Compound  Space group  System  Method  Remark  Result
orthorhombic NbVIr₂O₈  Immm, No. 71  -  PBEsol  -  DOS within ~0.4 eV of EF 0.416 states/eV per atom; spin polarization ratio near the Fermi energy 24.15 %; Voigt–Reuss–Hill shear modulus 87.78 GPa; VRH-averaged elastic modulus E 237.2 GPa; maximum spin magnetic moment on a single atom 0.781 Bohr magnetons; isotropic Poisson ratio (VRH) 0.351
cinnabar-type mercury(II) telluride  -  (11-20) plane strained biaxially by +1%  optB88-vdW  -  strain energy 0.921 meV/atom; mean biaxial stress (tension positive) 0.456 GPa
trigonal CsKSbF₆  P3m1, No. 156  -  PBEsol  -  density 4.187 g cm⁻³; mean nearest-neighbor separation 2.252 angstrom; a 6.246 angstrom; lattice parameter c 4.787 angstrom; Sb-site bond length averaged over the 6 nearest neighbours 2.047 angstrom
KGaSnSeS3  P1  -  HSEsol  -  bulk modulus 19 GPa
rhombohedral Cr₃N₂  R-3m, No. 166  -  PBEsol+DMFT  -  largest local d moment surviving at long times in the paramagnet 0.305 Bohr magnetons; largest unscreened (instantaneous) d-shell local moment 1.962 Bohr magnetons; quasiparticle mass renormalization 1.396
trigonal BaMgPd₂Zn₂  P-3m1, No. 164  +1% biaxial strain parallel to (11-20), zero out-of-plane strain  PBEsol  -  lowest optical phonon frequency at Γ (imaginary shown as negative) 58.81 cm⁻¹
tetragonal HfAu₄  I4/m, No. 87  +1% [001] uniaxial strain, lateral dimensions fixed  r2SCAN  without LO-TO splitting  maximum zone-center phonon frequency (no LO-TO splitting) 134 cm⁻¹
trigonal ordered In₀.₅Ga₀.₅P₀.₂₅As₀.₇₅  P3m1, No. 156  uniaxial strain ∥ [0001]: +2.4%  r2SCAN  -  a 4.093 angstrom; lattice parameter c 13.95 angstrom; density 5.127 g cm⁻³; mean nearest-neighbor separation 2.512 angstrom; shortest Ga–neighbor distance in the first coordination shell 2.478 angstrom; largest Ga–ligand distance in the first coordination shell 2.504 angstrom
monoclinic BAl₃N₂As₂  Cm, No. 8  -  HSEsol  -  calculated minimum direct band gap 0.665 eV
rhombohedral Be₃ZnS₂Se₂  R3m, No. 160  (0001) plane strained biaxially by -4.5%  r2SCAN  -  mean atomic volume 15.9 Å³/atom
monoclinic Li₂Ba₂ZrS₅  C2/m, No. 12  -  PBEsol  doubtful  ε(0) 33.5
cubic V₆AlSn  Pm-3, No. 200  -  WC  doubtful: it includes the strain energy of another functional's geometry  formation enthalpy -0.10 eV atom⁻¹